tetragonal PtAu2Al6 in I4/mmm, #139 by r2SCAN -> volume 17.8 Å³ per atom
rhombohedral RbAs4O6Br in R3m, #160 by r2SCAN+rVV10 -> formation energy -1.43 eV per atom
trigonal PbInSnTe3 in P3m1, #156 by r2SCAN+rVV10 -> volume 31.7 Å³ per atom
cubic CuSe (copper monoselenide) in F-43m, #216 by r2SCAN -> phonon-limited resistivity at 300 K along the best direction in r2SCAN 18.65 μΩ cm, ratio of the highest to the lowest resistivity by direction in r2SCAN 1, phonon-limited resistivity at 77 K by Ziman's formula in r2SCAN 3.59 μΩ cm, rise of the phonon-limited resistivity with temperature at 300 K in r2SCAN 0.352 % per K, Drude lifetime of the electrons at 300 K in r2SCAN 7.8 fs, plasma energy in r2SCAN 5.79 eV
orthorhombic TlInI2 in Amm2, #38 by r2SCAN, without spin-orbit coupling -> electron effective mass 0.26 electron masses
hexagonal W3MoSe4S4 in P-6m2, #187 by r2SCAN+D4 -> density-of-states mass of the electrons 1.52 mₑ, electrons' least distance to the next band, among the states near their edge 0.00 eV, electron mass in the lightest direction 0.29 mₑ, electrons' distance to the next band at their edge 0.00 eV, density-of-states mass of the holes 0.86 mₑ, holes' least distance to the next band, among the states near their edge 0.06 eV
monoclinic Be7Al2S10 in C2, #5 by r2SCAN, of the electrons alone -> refractive index 2.218, birefringence 0.013
CsTlI2F4 in R-3m by r2SCAN -> electronic permittivity 3.29, lowest optical vibration at Γ 7 cm⁻¹, highest vibration at Γ, with the longitudinal shift 489 cm⁻¹